## gas-phase protolysis Ir(EtCp)(CO)2 + HCOOH → Ir(HCOO)(CO)2 + EtCpH, EtCpH: 1-ethylcyclopentadiene
r²SCAN-D4//ωB97X-D3(BJ) results
remark: the same calculation in ωB97M-V missed its lab check on activation energies; part of the path wasn't followed, so the barrier may be higher
H(TS) − H(separated reactants) at 298 K on the singlet (S = 0) surface: 57.6 kJ mol⁻¹